Computed values

rev-vdW-DF2 predicts that SiHCl₂ on Co/Si-terminated CoSi(100) with preadsorbed acac (2.6 nm⁻²) (1.56 nm² cell, acac: acetylacetonate) has a d(Si_ads–Co_surf), shortest of 2.23 angstrom, a longest intra-adsorbate Cl-Si bond length of 2.15 angstrom and a Si–H bond length in the adsorbate of 1.49 angstrom.